[HSEsol] VW3Cr4 intermetallic [P4/mmm], (1 1 0) facet, slab thickness = 6.3 Å: work function φ = 5.0 eV
[HSE06] Nb3Au2 intermetallic [I4/mmm], (1 1 0) facet, slab thickness = 9.5 Å: work function φ = 4.7 eV
[r2SCAN+SOC] Ag2Cu3Al8 intermetallic [Cmmm], (1 1 0) facet, slab thickness = 13.7 Å: work function φ = 4.3 eV
[PBEsol] germanium diarsenide, neutral Ge_As defect (site 4 of 4) in a sheet, calculated in a cell of 48 atoms: work function φ = 4.7 eV